First-principles data

formula, space group, case, method, remark, result, expt.
AgCu2NbTe4, P-42m, (111) slab, DFT (r2SCAN), may be polar, surface energy γ 0.53 J/m², -
SiC, R3m, (11-20) surface, DFT (r2SCAN), -, ionization potential (IP) 5.60 eV, SiC (phase not stated): ionisation energy 6.46 eV (p-type; sum of electron affinity and band gap)
CaIn2Te4, R-3m, -, r2SCAN+rVV10, -, formation energy -0.81 eV atom⁻¹, -
KNaLiTlF6, P21, -, DFT (r2SCAN), -, magnetic moment per atom 0.00 μB per atom, -